K2MgSnTe4 (potassium magnesium tin telluride) (space group I-42m) by PET-OMAD-S (machine-learned potential) => stiffness matrix element C44 11.08 GPa, Poisson's ratio from the Hill-averaged bulk and shear moduli 0.247, vL (polycrystal) 2.862 km/s, transverse wave speed cT in a polycrystalline solid 1.659 km/s, θD from the mean sound velocity 171.1 K
BaIr2Sb2 (barium iridium antimonide) (space group I4/mmm) by DFT (PBEsol) (remark: without LO-TO splitting) => highest optical phonon frequency at Γ 203 cm^-1